With DFT-r2SCAN, we obtain for an O atom (neighbours Ga at 1.81 Å (which has 4 O), Zn at 1.93 Å (4 O), In at 2.09 Å (5 O)) in a-In–Ga–Zn–O with cation ratio In:Ga:Zn = 1:3:2 (defect-free quenched configuration #4) (remark: not checked against measurements; a learned potential made the glass) an initial-state O 1s binding-energy shift (relative to its element's mean in the defect-free film) of -0.18 eV.

With DFT-r2SCAN, we obtain for an O atom (bonded to 1 In and 2 Ga; 2.93 Å from the defect) at an O vacancy holding two H (charge +2; as one H on metal and a hydroxyl; the missing O was bonded to 3 In; nearest metals In at 2.0 Å, In at 2.1 Å, In at 2.3 Å, Zn at 3.1 Å and In at 3.2 Å) in amorphous-phase InGaZnO<sub>4</sub> (remark: not checked against measurements; a learned potential made the glass; without the cell's charged background, about 0.2 eV higher per unit of positive charge; with the core hole its sign may differ) an initial-state O 1s binding-energy shift (relative to its element's mean in the defect-free film) of 0.58 eV and an initial-state O 1s binding-energy shift (relative to the same atom without the defect) of 0.09 eV.

With DFT-r2SCAN, we obtain for an O atom (bonded to 3 In and 1 Ga; 3.35 Å from the defect) at interstitial H (charge -1; as a hydroxyl; nearest metals Zn at 2.5 Å, Ga at 2.5 Å, In at 2.7 Å, In at 2.8 Å and Ga at 3.0 Å) in amorphous In-Ga-Zn oxide (In:Ga:Zn = 3:2:1) (remark: not checked against measurements; a learned potential made the glass; metals trap two of the electrons, and in HSE06 such forms are almost never as stable as charge +1; without the cell's charged background, about 0.2 eV higher per unit of positive charge; with the core hole its sign may differ) an initial-state O 1s binding-energy shift (relative to its element's mean in the defect-free film) of 0.02 eV and an initial-state O 1s binding-energy shift (relative to the same atom without the defect) of -0.30 eV.

With DFT-r2SCAN, we obtain for an O atom (bonded to 2 In and 1 Ga; 2.89 Å from the defect) at an O vacancy holding one H (charge -1; as H on metal; the missing O was bonded to 3 In; nearest metals In at 1.7 Å, In at 2.1 Å, In at 2.3 Å, Ga at 3.0 Å and Zn at 3.1 Å) in a-In–Ga–Zn–O with cation ratio In:Ga:Zn = 4:2:3 (remark: not checked against measurements; a learned potential made the glass; it may ionize in a larger cell; metals trap two of the electrons, and in HSE06 such forms are almost never as stable as charge +1; without the cell's charged background, about 0.2 eV higher per unit of positive charge; with the core hole its sign may differ) an initial-state O 1s binding-energy shift (relative to its element's mean in the defect-free film) of -0.44 eV and an initial-state O 1s binding-energy shift (relative to the same atom without the defect) of -0.07 eV.

Calculations on an O atom (bonded to 4 In; 2.86 Å from the defect) at an O vacancy holding two H (charge 0; as two H on metals; the missing O was bonded to 2 In and 2 Zn; nearest metals Zn at 1.8 Å, In at 2.2 Å, In at 2.4 Å, Zn at 3.0 Å and Ga at 3.4 Å) in a-In–Ga–Zn–O with cation ratio In:Ga:Zn = 1:1:2 with DFT-r2SCAN (remark: not checked against measurements; a learned potential made the glass; with the core hole its sign may differ) yield an initial-state O 1s binding-energy shift (relative to its element's mean in the defect-free film) of 0.00 eV and an initial-state O 1s binding-energy shift (relative to the same atom without the defect) of -0.13 eV.

With DFT-r2SCAN, we obtain for an O atom (bonded to 1 In and 4 Zn; 3.11 Å from the defect) at an O vacancy holding one H (charge -1; as H on metal; the missing O was bonded to 1 In and 3 Zn; nearest metals Zn at 1.5 Å, Zn at 1.7 Å, Zn at 1.8 Å, Zn at 2.6 Å and Zn at 2.9 Å) in amorphous InZnO_x (In/Zn = 1/3) (remark: not checked against measurements; a learned potential made the glass; metals trap two of the electrons, and in HSE06 such forms are almost never as stable as charge +1; without the cell's charged background, about 0.2 eV higher per unit of positive charge; with the core hole its sign may differ) an initial-state O 1s binding-energy shift (relative to its element's mean in the defect-free film) of -0.54 eV and an initial-state O 1s binding-energy shift (relative to the same atom without the defect) of -0.05 eV.

Calculations on an O atom (bonded to 2 Ga and 2 Zn; 2.72 Å from the defect) at an O vacancy holding one H (charge +1; as H on metal; the missing O was bonded to 3 Ga; nearest metals Ga at 1.7 Å, Ga at 2.0 Å, Ga at 2.7 Å, Zn at 3.2 Å and Zn at 3.2 Å) in amorphous Ga-Zn oxide (Ga:Zn = 1:1) with DFT-r2SCAN (remark: not checked against measurements; a learned potential made the glass; without the cell's charged background, about 0.2 eV higher per unit of positive charge; with the core hole its sign may differ) yield an initial-state O 1s binding-energy shift (relative to its element's mean in the defect-free film) of 0.79 eV and an initial-state O 1s binding-energy shift (relative to the same atom without the defect) of 0.08 eV.

With DFT-r2SCAN, we obtain for an O atom (bonded to 3 Zn; 2.78 Å from the defect) at an O vacancy holding one H (charge -1; as H on metal; the missing O was bonded to 4 Zn; nearest metals Zn at 1.8 Å, Zn at 1.9 Å, Zn at 2.2 Å, Zn at 2.8 Å and Zn at 3.4 Å) in amorphous In-Zn oxide (In:Zn = 1:5) (remark: not checked against measurements; a learned potential made the glass; it may ionize in a larger cell; metals trap two of the electrons, and in HSE06 such forms are almost never as stable as charge +1; without the cell's charged background, about 0.2 eV higher per unit of positive charge; with the core hole its sign may differ) an initial-state O 1s binding-energy shift (relative to its element's mean in the defect-free film) of -0.51 eV and an initial-state O 1s binding-energy shift (relative to the same atom without the defect) of 0.23 eV.

Calculations on an O atom (bonded to 3 In and 1 Ga; 2.73 Å from the defect) at an O vacancy (charge +2; the missing O was bonded to 2 In, 1 Ga and 1 Zn; nearest metals Ga at 2.3 Å, In at 2.3 Å, In at 2.5 Å, Zn at 2.7 Å and In at 3.6 Å) in amorphous In-Ga-Zn oxide (In:Ga:Zn = 4:1:1) with DFT-r2SCAN (remark: not checked against measurements; a learned potential made the glass; includes a lasting rearrangement of the glass; without the cell's charged background, about 0.2 eV higher per unit of positive charge; with the core hole its sign may differ) yield an initial-state O 1s binding-energy shift (relative to its element's mean in the defect-free film) of 0.33 eV and an initial-state O 1s binding-energy shift (relative to the same atom without the defect) of 0.42 eV.

With DFT-r2SCAN, we obtain for an O atom (bonded to 2 Ga and 1 Zn; 3.24 Å from the defect) at an O vacancy (charge +2; the missing O was bonded to 2 In and 1 Ga; nearest metals Ga at 2.4 Å, In at 2.6 Å, Ga at 3.2 Å, In at 3.3 Å and Zn at 3.4 Å) in a-In–Ga–Zn–O with cation ratio In:Ga:Zn = 3:1:2 (remark: not checked against measurements; a learned potential made the glass; without the cell's charged background, about 0.2 eV higher per unit of positive charge; with the core hole its sign may differ) an initial-state O 1s binding-energy shift (relative to its element's mean in the defect-free film) of 0.43 eV and an initial-state O 1s binding-energy shift (relative to the same atom without the defect) of 0.33 eV.

With PBEsol on HSE06 geometries, we obtain for the model's only O atom bonded to two Al and two Ga in the β-Ga2O3 in a stack of Al<sub>2</sub>O<sub>3</sub> (amorphous) on Ga<sub>2</sub>O<sub>3</sub>(-201) (β phase) (remark: atoms' shifts narrowly missed their lab check; one small model of the interface; the glass has partly ordered) an initial-state O 1s binding-energy shift (relative to the mean line inside the β-Ga2O3) of -0.20 eV.

With DFT-r2SCAN, we obtain for an O atom (bonded to 4 In; to 3 In without the defect; 2.83 Å from the defect) at an O vacancy holding one H (charge -1; as H on metal; the missing O was bonded to 3 In; nearest metals In at 2.1 Å, In at 2.4 Å, In at 2.5 Å, In at 3.2 Å and In at 3.6 Å) in amorphous-phase In<sub>2</sub>O<sub>3</sub> (remark: not checked against measurements; a learned potential made the glass; it may ionize in a larger cell; metals trap two of the electrons, and in HSE06 such forms are almost never as stable as charge +1; includes a lasting rearrangement of the glass; without the cell's charged background, about 0.2 eV higher per unit of positive charge; with the core hole its sign may differ) an initial-state O 1s binding-energy shift (relative to its element's mean in the defect-free film) of 0.11 eV and an initial-state O 1s binding-energy shift (relative to the same atom without the defect) of 0.66 eV.

With DFT-r2SCAN, we obtain for an O atom (bonded to 3 In and 1 Zn; 3.36 Å from the defect) at an O vacancy (charge +2; the missing O was bonded to 2 In and 2 Zn; nearest metals In at 2.0 Å, Zn at 2.3 Å, Zn at 2.3 Å, In at 3.0 Å and Zn at 3.4 Å) in a-In–Ga–Zn–O with cation ratio In:Ga:Zn = 3:1:1 (remark: not checked against measurements; a learned potential made the glass; includes a lasting rearrangement of the glass; without the cell's charged background, about 0.2 eV higher per unit of positive charge; with the core hole its sign may differ) an initial-state O 1s binding-energy shift (relative to its element's mean in the defect-free film) of 0.04 eV and an initial-state O 1s binding-energy shift (relative to the same atom without the defect) of -0.09 eV.

Calculations on an O atom (bonded to 1 Ga and 3 Zn; to 1 Ga and 2 Zn without the defect; 2.94 Å from the defect) at an O vacancy holding two H (charge +2; as one H on metal and a hydroxyl; the missing O was bonded to 1 Ga and 3 Zn; nearest metals Ga at 1.7 Å, Zn at 2.0 Å, Zn at 2.1 Å, Zn at 2.4 Å and Ga at 3.3 Å) in amorphous In-Ga-Zn oxide (In:Ga:Zn = 1:3:6) with DFT-r2SCAN (remark: not checked against measurements; a learned potential made the glass; includes a lasting rearrangement of the glass; without the cell's charged background, about 0.2 eV higher per unit of positive charge; with the core hole its sign may differ) yield an initial-state O 1s binding-energy shift (relative to its element's mean in the defect-free film) of 0.24 eV and an initial-state O 1s binding-energy shift (relative to the same atom without the defect) of 0.96 eV.

Calculations on an O atom (bonded to 3 In and 1 Zn; 3.45 Å from the defect) at an O vacancy (charge 0; the missing O was bonded to 1 In, 1 Ga and 2 Zn; nearest metals Ga at 1.5 Å, In at 2.0 Å, Zn at 2.1 Å, Zn at 2.8 Å and Zn at 2.9 Å) in amorphous In-Ga-Zn oxide (In:Ga:Zn = 5:1:6) with DFT-r2SCAN (remark: not checked against measurements; a learned potential made the glass; with the core hole its sign may differ) yield an initial-state O 1s binding-energy shift (relative to its element's mean in the defect-free film) of -0.16 eV and an initial-state O 1s binding-energy shift (relative to the same atom without the defect) of -0.28 eV.

With DFT-r2SCAN, we obtain for an O atom (bonded to 2 In and 2 Zn; 3.90 Å from the defect) at an O vacancy holding two H (charge 0; as two H on metals; the missing O was bonded to 1 In, 2 Ga and 1 Zn; nearest metals Zn at 1.9 Å, Ga at 2.0 Å, In at 2.2 Å, Ga at 3.0 Å and Ga at 3.2 Å) in a-In–Ga–Zn–O with cation ratio In:Ga:Zn = 1:2:1 (remark: not checked against measurements; a learned potential made the glass; includes a lasting rearrangement of the glass; with the core hole its sign may differ) an initial-state O 1s binding-energy shift (relative to its element's mean in the defect-free film) of -0.12 eV and an initial-state O 1s binding-energy shift (relative to the same atom without the defect) of -0.18 eV.